Calculated properties

| Crystal | System | Theory | Remark | E_B(Hf 4f7/2) − E_B(substrate Hf 4f7/2) [eV] |
|---|---|---|---|---|
| fluorinated monoclinic HfO₂(-111) with a surface F density of 18.3 × 10¹⁴ cm⁻² | surface Hf atom (bonded to 3 O and 4 F, and to O of the adsorbate; 2.2 Å below the adsorbate-free surface's top heavy atom) beside intact adsorbed RuO4, areal coverage of 0.76 per square nanometer | HSE06 ΔSCF on r2SCAN+rVV10 geometries | its lab check passed, but had no case like this; the surface is metastable, as it has a lower form; a bond of the surface opens; less sure for a transition metal in a compound | 1.06 |